Within r²SCAN, neutral V_Ge in Y2MgGeO6 in R-3 (40-atom cell) is found to have a total spin moment per cell of 4 Bohr magnetons and a largest on-site spin moment of 0.523 Bohr magnetons. Within GGA-PBEsol, C substituting for O in ceria (CeO2) in Fm-3m (2.5% C) is found to have a total spin moment per cell of 2 Bohr magnetons. Co_Zn in ZnBa2O3 in C2/c (1 in 4) was studied in r²SCAN+rVV10, where its total spin moment per cell equals 3 Bohr magnetons and its largest on-site spin moment equals 2.409 Bohr magnetons. Within LDA, neutral V_Hg (site 2 of 2) in Zn4Hg2S5Se in P3m1 (36-atom cell) (remark: doubtful) is found to have a total spin moment per cell of 0.000 Bohr magnetons and a largest on-site spin moment of 0.000 Bohr magnetons. Neutral V_Mn in MnCa3N3 in Cmcm (56-atom cell) was studied in r²SCAN+rVV10 (remark: doubtful: the moment doesn't fit the electron count, so bands are partly filled on this k-mesh), where its total spin moment per cell equals 2.701 Bohr magnetons and its largest on-site spin moment equals 1.480 Bohr magnetons. P substituting for Mg in MgAl2O4 in Cmcm (10% P) was studied in r²SCAN-L, where its total spin moment per cell equals 1 Bohr magnetons and its largest on-site spin moment equals 0.426 Bohr magnetons. W_Mo (next to 4 Se and 2 Te) in a sheet of VMo2Se5Te (1 in 6) was studied in r²SCAN, where its total spin moment per cell equals 2.998 Bohr magnetons and its largest on-site spin moment equals 0.988 Bohr magnetons. A vanadium-for-silicon substitution in zircon (ZrSiO4) (1 in 8) was studied in MVS, where its total spin moment per cell equals 0.998 Bohr magnetons and its largest on-site spin moment equals 0.851 Bohr magnetons. Within r²SCAN+D3(BJ), neutral V_I in HfTeHI in R3m (28-atom cell) (remark: doubtful: the moment doesn't fit the electron count, so bands are partly filled on this k-mesh) is found to have a total spin moment per cell of 0.852 Bohr magnetons and a largest on-site spin moment of 0.045 Bohr magnetons. Within vdW-DF-C09, Cu_Ni in NiCo3BaO8 in R-3m (1 in 4) (remark: doubtful: the moment doesn't fit the electron count, so bands are partly filled on this k-mesh) is found to have a total spin moment per cell of 6.859 Bohr magnetons and a largest on-site spin moment of 0.757 Bohr magnetons. Sb_Te (site 2 of 2) in Al2SrTe4 in Cccm (1 in 24) was studied in SOGGA (remark: doubtful: the moment doesn't fit the electron count, so bands are partly filled on this k-mesh), where its total spin moment per cell equals 0.516 Bohr magnetons and its largest on-site spin moment equals 0.112 Bohr magnetons. P_O in anticotunnite dilithium oxide (12.5% P) was studied in r²SCAN+D3(BJ), where its total spin moment per cell equals 1 Bohr magnetons and its largest on-site spin moment equals 0.325 Bohr magnetons. Within GGA-PBEsol, Cr substituting for Cd in stannite Cu2CdSnS4 in I-42m (1 in 4) is found to have a total spin moment per cell of 3.928 Bohr magnetons and a largest on-site spin moment of 3.308 Bohr magnetons. Pt_Sb (site 1 of 2) in trigonal GST147 (1 in 16) was studied in r²SCAN, where its total spin moment per cell equals 0.999 Bohr magnetons and its largest on-site spin moment equals 0.263 Bohr magnetons. Within GGA-PBEsol, W substituting for Si in MgCu2SiSe4 in Pmn21 (25% W) is found to have a total spin moment per cell of 2 Bohr magnetons and a largest on-site spin moment of 1.107 Bohr magnetons. Within LDA, neutral V_Si in CaSrSi in F-43m (24-atom cell) (remark: doubtful) is found to have a total spin moment per cell of 0.264 Bohr magnetons and a largest on-site spin moment of 0.004 Bohr magnetons.